Computed values

## Al(CH3)I2* → AlI2* + CH3* on D0₂₃ ZrAl3(110) (Al-terminated)
optB88-vdW//rev-vdW-DF2 results
remark: the same calculation in rev-vdW-DF2 missed its lab check
ETS − EIS, with the adsorbed reactant as initial state: 0.09 eV
transition-state energy relative to the gas-phase reactant: -1.89 eV

## the reaction C2H5* → CH3* + CH2* on Al-terminated Ni2Al3(10-11)
optB88-vdW//rev-vdW-DF2 results
remark: the same calculation in rev-vdW-DF2 missed its lab check
ETS − EIS, with the adsorbed reactant as initial state: 1.93 eV

## Ir(100): cyclo[CCCH2CH2CCCH2CH]* → cyclo[CCCH2CH2CCCHCH]* + H*
rev-vdW-DF2 results
remark: this method missed its lab check
ETS − EIS, with the adsorbed reactant as initial state: 1.13 eV

## Al(CH3)3* dissociation into Al(CH3)2* and CH3* on Cl-precovered Mo(110) (5.3 Cl/nm²), 1.12 nm² cell
optB88-vdW//rev-vdW-DF2 results
remark: the same calculation in rev-vdW-DF2 missed its lab check on clean surfaces' barriers; an adsorbed state may be short-lived; the layer rearranges into a higher form than its reference, and a lower one may exist
ETS − EIS, with the adsorbed reactant as initial state: 0.13 eV

## the reaction CH3NH2* → CH3NH* + H* on Al-terminated NiAl(100)
r2SCAN+rVV10//rev-vdW-DF2 results
remark: the same calculation in rev-vdW-DF2 missed its lab check
ETS − EIS, with the adsorbed reactant as initial state: 0.96 eV
transition-state energy relative to the gas-phase reactant: -0.64 eV

## elementary step CH3NH* → CH3N* + H* at the Al/Ru-terminated (110) surface of RuAl
RPBE//rev-vdW-DF2 results
ETS − EIS, with the adsorbed reactant as initial state: 0.80 eV

## loss of one H atom from adsorbed CH2C(O)CHCO to the Rh(100) surface, leaving CHC(O)CHCO* and H*
rev-vdW-DF2 results
remark: this method missed its lab check
ETS − EIS, with the adsorbed reactant as initial state: 0.96 eV

## Al(CH3)2Cl* decomposition to Al(CH3)2* + Cl* over Al/Rh-terminated RhAl(110) with 15.8 atoms/nm² of predeposited rhodium, 1.01 nm² cell
rev-vdW-DF2 results
remark: this method missed its lab check on clean surfaces' barriers; an adsorbed state may be short-lived; it may split as it lands
ETS − EIS, with the adsorbed reactant as initial state: 0.21 eV